Task: estimate the DFT-HSE06 result for CuBC4N4 in P-43m, cubic (-2% biaxial strain in the (110) plane).
Answer: cell volume per atom 15.9 Å^3/atom

Task: estimate the DFT-HSE06 result for BeZnSnGeP4 in C2, monoclinic.
Answer: cell volume per atom 19.9 Å^3/atom

Task: estimate the DFT (LDA) result for VPdAu in Pmmm, orthorhombic (+2% uniaxial strain along [001], other dimensions held).
Answer: DOS within ~0.2 eV of E_F 0.823 states/eV per atom

Task: estimate the DFT-HSE06 result for Ca2AlGaN2 in P4mm, tetragonal (remark: doubtful: the k-mesh, or the interpolation on it, may be too coarse).
Answer: DOS within ~0.2 eV of E_F 0.110 states/eV per atom

Task: estimate the DFT-r2SCAN result for GeSi7 in Cm, monoclinic (+1.6% biaxial strain in the (010) plane, other dimensions held).
Answer: mean nearest-neighbor separation 2.381 angstrom, shortest Ge nearest-neighbour distance 2.406 angstrom and distance from Ge to its farthest first-shell neighbor 2.433 angstrom

Task: estimate the PET-OMat-S (machine-learned potential) result for Cs2NiF5 in P4/mmm.
Answer: θ_D from elastic constants 216.7 K

Q: What does optB88-vdW give for IrAlO4 in I41md, tetragonal (-2% uniaxial strain along [110])?
A: The calculated energy band gap is 0.00 eV.

Task: estimate the DFT-HSE06 result for HfPd8 in I4/mmm, tetragonal.
Answer: elastic stiffness coefficient c33 203.7 GPa, elastic stiffness coefficient c44 87.21 GPa, Poisson's ratio ν_H in the Hill approximation 0.377, v_L (polycrystal) 4.367 km s⁻¹, transverse wave speed c_T in a polycrystalline solid 1.938 km s⁻¹ and θ_D from elastic constants 261.9 K

Task: estimate the r2SCAN+rVV10 result for Cr3Pd in Pm-3n, cubic.
Answer: cell volume per atom 12.2 Å^3/atom

Task: estimate the PET-OMAD-S (machine-learned potential) result for Hf4CN3 in C2/c (remark: without LO-TO splitting).
Answer: highest optical phonon frequency at Γ 646 cm^-1

Q: What does mTASK give for Sn3Ge2Si7 in P3m1, trigonal (remark: doubtful)?
A: The CBM effective mass is 0.14 mₑ.

Q: What does WC give for Sc5RhAu4 in P4/mmm?
A: The DOS within ~0.2 eV of E_F is 0.749 states/eV per atom.